Calculated properties

Within r²SCAN+rVV10, interstitial Cr in rhombohedral Bi2Se3 (R-3m) is found to have a Bader charge on Cr for defect charge state q = +3 of 1.26 e, a Bader charge on Cr for defect charge state q = +2 of 1.15 e and a Bader charge on Cr for defect charge state q = +1 of 1.01 e.